crystal & space group & system & theory & remark & IP [eV] & experimental value \\
\hline
NaO & Immm & (010)-oriented surface, 9.7 Å film & DFT (LDA) & - & 3.98 & - \\
CaZrO3 & R-3 & (0001) surface, 10.1 Å film & DFT-PBEsol & - & 4.34 & - \\
Ga3AlP3Sb & R3m & (11-20) surface, 4.0 Å film & DFT-HSE06 & - & 5.91 & - \\
CaHfO₃ & R3̄ & (101̄1)-oriented surface, 9.1 Å film & DFT-r2SCAN & - & 5.35 & - \\
PdSnSe₄ & C2/m & 2D sheet, 1 layer & r2SCAN+D3(BJ) & - & 5.90 & - \\
Rb₂AgRhCl₆ & - & (101̄0)-oriented film, about 12 Å thick (on the ordered crystal's own axes) & mBEEF & - & 5.35 & - \\
GaGeSe & R3̄m & 2D sheet, 1 layer & HSE06+D3 & - & 5.36 & - \\
Li₆NCl₃ & P3̄m1 & (112̄0)-oriented surface, 3.6 Å film & HSE12 & - & 4.16 & - \\
Ga2AlAs3 & Cc & (010) surface, 6.9 Å film & DFT-PBEsol & - & 5.13 & - \\
CdBiS₂Cl & C2/m & (110)-oriented surface, 11.3 Å film & DFT-HSE06 & - & 6.63 & - \\
Li₂O & P4₂/mnm & (110)-oriented surface, 12.1 Å film & DFT-PBEsol & - & 3.14 & - \\
TiCl2 & Fmm2 & sheet, 1 layer & HSE06+D3 & - & 4.46 & - \\
Mg₂Cd₃S₃Te₂ & R3m & (112̄0)-oriented surface, 8.5 Å film & DFT-r2SCAN & - & 5.79 & - \\
HMnCl3 & P-1 & sheet, 2 layers & r2SCAN+rVV10 & not the ground state & 6.53 & - \\
TiSnS₃Se & - & neutral point defect V(Se) (next to 2 Sn and 1 Ti) in a sheet, 36-atom cell & GAM & doubtful & 5.57 & - \\
wolframite-type InTaO₄ & - & (001)-oriented surface, 7.8 Å film & DFT-PBEsol & - & 6.63 & - \\
HgZnSSe & R3m & (112̄0)-oriented surface, 8.1 Å film & DFT-PBEsol & - & 5.67 & - \\
BaBi2O6 & P-31m & (11-20) surface, 8.4 Å film & N12-SX & - & 8.01 & - \\
Rb₂Se₅ & C2/m & (010)-oriented surface, 21.2 Å film & revTPSS & - & 4.29 & - \\
Pb₂Sn₄S₃Se₃ & P2/m & (110)-oriented surface, 10.8 Å film & vdW-DF2 & - & 4.98 & - \\
Ca2SF2 & - & (11-20) film, about 10 Å thick (on the ordered crystal's own axes), with Zn for the outermost Ca & DFT-r2SCAN & - & 6.70 & - \\
Ge₂Si & P2₁ & (001)-oriented surface, 11.7 Å film, hydrogen-capped & DFT-r2SCAN & - & 5.10 & - \\
In₂PSb & - & (110)-oriented film, about 9 Å thick, with As for the outermost P & TM & - & 4.81 & - \\
IrPTe & P2₁3 & (001)-oriented surface, 15.1 Å film & TPSS & - & 4.91 & - \\
Cd₂HgZn₂Se₅ & R3m & (112̄0)-oriented surface, 8.3 Å film & DFT (LDA) & - & 5.72 & - \\
KHgTlTe & F4̄3m & (110)-oriented surface, 11.3 Å film & LAK & doubtful: the cells may differ in a second way, such as a distortion that only some of them made, so their differences needn't come from the stated change & 3.97 & - \\
MgSnO₂ & Pmm2 & 2D sheet, 1 layer & DFT-r2SCAN & doubtful & 4.67 & - \\
PbBrI & Pnma & (001)-oriented surface, 10.6 Å film & PBEsol+D3(BJ) & - & 6.22 & - \\
K₃NbSe₂Te₂ & Fmm2 & (110)-oriented surface, 20.2 Å film & r2SCAN+D3(BJ) & - & 5.39 & - \\
ZrSnO₄ & I4̄m2 & (100)-oriented surface, 4.0 Å film & HISS+SOC & - & 9.40 & - \\
MgCd₂Hg₂Te₅ & Imm2 & (010)-oriented surface, 9.2 Å film & SCAN+rVV10 & - & 5.34 & - \\
Cu₂O & Cmcm & (100)-oriented surface, 3.7 Å film & vdW-DF3-opt2 & - & 5.54 & Cu2O (Pn-3m): ionisation energy = 5.15 eV (photoemission threshold) \\